Computed values

Crystal, Symmetry, Case, Method, Remark, Result
amorphous phase of In-Ga-Zn-O with 5:1:3 cation stoichiometry, -, "O atom (bonded to 2 In and 1 Zn; to 3 In and 1 Zn without the defect; 1.62 Å from the defect) at interstitial H (charge +1; as a hydroxyl; nearest metals In at 2.5 Å, In at 2.6 Å, Zn at 2.6 Å, In at 2.7 Å and Zn at 2.7 Å)", DFT (r2SCAN), such values missed their lab check; a learned potential made the glass, quadrupole coupling C_Q of ¹⁷O -2.10 MHz; field-gradient asymmetry η 0.28
reaction IrCl(CO)3* → IrCl(CO)2* + CO* on Si-terminated IrSi(011) (axes b < a < c) precovered with 10.2 H per nm², -, surface cell area 1.57 nm², harmonic transition-state theory on r2SCAN+rVV10//rev-vdW-DF2, "the same calculation in rev-vdW-DF2 missed its lab check on clean surfaces' barriers; the layer rearranges into a higher form than its reference, and a lower one may exist; may be too fast, as any rise to the separated fragments isn't counted", "log10 of the forward rate constant in s⁻¹ (200 °C) 12.5; log10 of the forward rate constant in s⁻¹ (300 °C) 12.5; log10 of the forward rate constant in s⁻¹ (400 °C) 12.5; log10 of the reaction probability per collision from the gas (300 °C, if the layer doesn't block it) 0.0"
amorphous InGaZnO4 with 6.9 OH per nm², -, "C atom (in C6H17HfN2O; bonded to 3 H and N; C-N 1.45 Å) of the adsorbed product of the step O-Hf(NEtMe)3* + H2O → O-Hf(NEtMe)2(OH)* + HNEtMe (earlier: Hf(NEtMe)4 binds at O-H and loses NEtMe as HNEtMe), coverage 0.86 per nm²", r2SCAN on r2SCAN+rVV10 geometries, "one small patch, and a learned potential made the glass; the surface is metastable, as it has a lower form; the product may have lower forms", "Bader charge of C (ground state) 0.35 e; Bader charge of C (with the core hole, counting its charge) -0.76 e; adsorbate's gain of Bader electrons with the core hole (which overstates the charge transfer) 0.16"
protolytic elimination of HI from TiF₂I₂ + HF to form TiF₃I in the gas phase, -, -, CCSD(T)//ωB97X-D3(BJ), "the same calculation in ωB97M-V missed its lab check on activation energies; its basis overbinds saddles with such heavy atoms, so the barrier is probably too low", "activation enthalpy at 298 K (from separated reactants, singlet path) 34.1 kJ/mol"
parallel bilayer of MgBr2 on GaSe in AbbA AbC stacking, -, "site order bottom to top, uppercase = anion, coherently strained layers", DFT (LDA), not checked against measurements, energy relative to AbbA BcA stacking 45.56 meV per unit cell; interlayer spacing between the facing atomic planes 3.800 Å; electrostatic potential step (vacuum above minus below) 38.9 mV
Ti5Si3, P63/mcm, He trapped at a vacancy of Si, r2SCAN+rVV10 on rescaled r2SCAN geometries, not checked against measurements, log10 of the vacancies per host atom needed to trap half of the He (100 °C) -14.0; log10 of the vacancies per host atom needed to trap half of the He (400 °C) -8.2; log10 of the vacancies per host atom needed to trap half of the He (800 °C) -5.5
tetragonal (P42/nmc) HfO2 with Sr on 3.12% of the cation sites and W on 3.12% of the cation sites, -, "stress-free, one quasi-random Hf30SrWO64 cell", DFT (LDA), "not checked against measurements; the tetragonal cell is distorted, and is tetragonal only on average", mean optical permittivity 5.25
elementary step MoF₅* → MoF₄* + F* on the Si termination of Mo₃Si(110) at 17.7 nm⁻² Mo precoverage, -, surface cell area 1.35 nm², rev-vdW-DF2, this method missed its lab check on clean surfaces' barriers; further bonds break past the saddle, energy of the transition state relative to the gas-phase reactant -5.76 eV